compound & space group & functional & result \\
\hline
Bi23AuTe24Se24 & Cm & r2SCAN+rVV10 & density 7.19 g/cm³; energy above competing phases 58 meV/atom; cohesive energy 2.86 eV/atom; states at Fermi level 0.01 per eV per atom \\
Al2Sr3Zn3 & Cmcm & r2SCAN & density 4.10 g/cm³; energy above competing phases 19 meV/atom; cohesive energy 2.37 eV/atom; states at Fermi level 0.49 per eV per atom \\
As3Be2Ge2P & C2 & r2SCAN+rVV10 & density 4.58 g/cm³; energy above competing phases 3 meV/atom; cohesive energy 3.84 eV/atom \\
Ga2NiSe4 & P-3m1 & r2SCAN+rVV10 & density 5.42 g/cm³; energy above competing phases -12 meV/atom; cohesive energy 3.72 eV/atom \\
Hf24Ge7SiO64 & P-42m & r2SCAN & density 9.38 g/cm³; energy above competing phases 18 meV/atom; cohesive energy 7.15 eV/atom \\
Sc3TaN4 & Pm-3m & r2SCAN & density 7.04 g/cm³; energy above competing phases 56 meV/atom; cohesive energy 6.87 eV/atom; states at Fermi level 0.20 per eV per atom \\
Co2Th2Tl & Cmmm & r2SCAN & density 12.07 g/cm³; energy above competing phases -12 meV/atom; cohesive energy 4.89 eV/atom; states at Fermi level 0.68 per eV per atom \\
BaSiN2 & Cmce & r2SCAN & density 5.27 g/cm³; energy above competing phases -132 meV/atom; cohesive energy 5.43 eV/atom \\